CaMg4Ag2 [P42/mnm] by PET-OMAD-S (machine-learned potential) -> formation energy -0.19 eV atom⁻¹
triclinic ordered Ta1.5Nb1.5B4 [P-1] by RPA@r²SCAN -> formation energy -0.81 eV atom⁻¹
triclinic Cd4ZnS4Se [P1] by HSE -> formation energy -0.77 eV atom⁻¹
PtAgO2 [C2/m] by GGA-PBEsol -> formation energy -0.34 eV atom⁻¹
MnSnSb2O8 [Cmmm] by r²SCAN (remark: not the ground state) -> formation energy -1.71 eV atom⁻¹
rhombohedral sodium magnesium cobalt fluoride (Na2MgCoF6) [R3] by HSE -> formation energy -3.02 eV atom⁻¹
monoclinic TiHfS2Se2 [Pm] by PET-OMat-S (machine-learned potential) (remark: doubtful: it includes the strain energy of another functional's geometry) -> formation energy -1.31 eV atom⁻¹
tetragonal Mo-Rh-Pt compound MoRh4Pt4 [I4/mmm] by MACE-MPA-0 (machine-learned potential) -> formation energy -0.17 eV atom⁻¹